With r²SCAN+rVV10 with HSE06 band edges, we obtain for hexagonal BN(0001) on a tetragonal Ba2TiSi2O8(100) substrate a valence offset (film less substrate) of 2.53 eV and a conduction offset (film less substrate) of 2.19 eV.
Calculations on PbFCl-type BaHBr(101) on a hexagonal MoSe2(0001) substrate with r²SCAN+rVV10 with HSE06 band edges yield a valence offset (film less substrate) of -0.861 eV and a conduction offset (film less substrate) of 1.82 eV.